Calculated properties

Formula & Functional & Remark & Standard deviation over sites of the filled Kohn-Sham defect level (charge -1, as a hydroxyl beside two trapped electrons) [eV] \\
\hline
interstitial H in amorphous InGaZnO4 of low density (5.24 g/cm³) & DFT-r2SCAN & a learned potential made the glass; not checked against measurements; leaves out levels buried in the valence band; some of its traps are shallow in r2SCAN, and may ionise in a larger cell & 0.34 \\